With DFT (PBE), we obtain for Mn3Ge (Pm-3m) (on the lattice of Ni3Ge) an electronic density of states near the Fermi level (within about 0.2 eV) of 0.989 states/eV per atom, a spin polarization P close to the Fermi level of 67.28 % and a maximum local spin moment of 1.609 μB. Experimentally, unstrained Mn3Ge (D0_19, P63/mmc) has an ordered moment of 2.4 μB (for Mn, 77 K, composition Mn3.4Ge).